Computed values

YInTa2O8 (P2, No. 3) by PBEsol -> average volume per atom 12.4 Å^3/atom
Ti3Nb2Cr2 (C2/m, No. 12) by r2SCAN -> average volume per atom 15.5 Å^3/atom
Pb2CdZnSe4 (Pm, No. 6), under 1 GPa pressure by r2SCAN -> average volume per atom 30.4 Å^3/atom
La2C2P4ClF (Pm, No. 6) by HSE06 -> average volume per atom 21.9 Å^3/atom
vacancy-ordered double perovskite Rb2SeBr6, under 8 GPa pressure by PET-OMAD-S (machine-learned potential) -> average volume per atom 24.9 Å^3/atom
Sc3Sb2Te (P63/mmc), -1% uniaxial strain along [1-100] by PBEsol -> average volume per atom 24.5 Å^3/atom
MgPd4Ag4 (I4/mmm), -3% biaxial strain in the (110) plane by MACE-MPA-0 (machine-learned potential) -> average volume per atom 16.2 Å^3/atom
Rb2UBr6 (Fm-3m, No. 225) by HSE06 -> average volume per atom 38.7 Å^3/atom